- HfWMn4 (F-43m), +3% uniaxial strain along [111]: DFT-r2SCAN (remark: doubtful: the average over energy may be far from the value at the Fermi level itself, and can even change the other way) mean density of states in a window of roughly ±0.2 eV centred on EF 1.472 states/eV per atom
- WN (P63/mmc): DFT (LDA) mean density of states in a window of roughly ±0.2 eV centred on EF 0.515 states/eV per atom
- NiAl2 (C2/m): rSCAN mean density of states in a window of roughly ±0.2 eV centred on EF 0.376 states/eV per atom
- LaBi (P4/mmm): SCAN (remark: doubtful) mean density of states in a window of roughly ±0.2 eV centred on EF 0.391 states/eV per atom, mean Fermi velocity ⟨vF⟩ 3.754 10⁵ m/s
- La2Pd3CuIn4 (P-4m2), on the lattice of La2Pd3CuAl4: DFT-PBEsol (remark: doubtful) mean density of states in a window of roughly ±0.2 eV centred on EF 0.576 states/eV per atom
- Ti3VCN (Amm2): DFT-r2SCAN mean density of states in a window of roughly ±0.2 eV centred on EF 0.450 states/eV per atom
- Ba2NiZn3Si2 (P3m1): r2SCAN+rVV10 mean density of states in a window of roughly ±0.2 eV centred on EF 0.414 states/eV per atom
- HfCo2NiSi5 (P3m1): DFT (LDA) mean density of states in a window of roughly ±0.2 eV centred on EF 0.393 states/eV per atom